Simulation summary

Within r2SCAN meta-GGA, SrLa₃Ni [Pm3̄m, no. 221] is found to have a Sr atomic magnetic moment μ(Sr) of 0.10 Bohr magnetons, a La atomic magnetic moment μ(La) of 0.03 Bohr magnetons and a Ni atomic magnetic moment μ(Ni) of 0.13 Bohr magnetons.

CrNi₂Pt₈ [C2/m, no. 12] was studied in r2SCAN meta-GGA, where its Cr atomic magnetic moment μ(Cr) equals -3.11 Bohr magnetons and its Ni atomic magnetic moment μ(Ni) equals 1.01 Bohr magnetons.